Computed values

gas-phase dissociation SnH2Ph⁺ → SnH2⁺ (as loosely held pieces) + Ph; ωB97M-V//ωB97X-D3(BJ) (remark: not checked against measurements); D(0 K) 3.14 eV
dissociation of adsorbed AlHF$_2$ into adsorbed AlF$_2$ and H on the Al/Ir-terminated IrAl(110) surface; harmonic transition-state theory on r²SCAN+rVV10//rev-vdW-DF2 (remark: the same calculation in rev-vdW-DF2 missed its lab check on barriers); log₁₀(k_−1/s⁻¹), reverse step, per site with θ = 1 for each reacting adsorbate, T = 300 °C 11.8; log10 of the reactive uptake coefficient per gas-surface collision at T = 300 °C 0.0